Simulation summary

Crystal, Space group, Functional, Result
intermetallic ScAgGa₆, No. 65, r²SCAN, width of the photon-energy range with hyperbolic dispersion 0.00 eV; average imaginary part of the interband relative permittivity (800–2500 nm) 74
Rb3Ho(PO4)2, P-3m1, r²SCAN, first-neighbor distance r(P–O) 1.51 Å; first-neighbor distance r(Ho–O) 2.23 Å; first-neighbor distance r(Rb–O) 2.72 Å